First-principles data

GGA-PBEsol gives As substituting for Se (next to 3 Cr and 1 In) in InCr4CoSe8 (I-4m2) (1 in 16) a substitution energy of 0.78 eV.
LDA gives MgAlScCd (I4/mmm) (remark: doubtful: it includes the strain energy of another functional's geometry) an energy of formation of -0.23 eV per atom.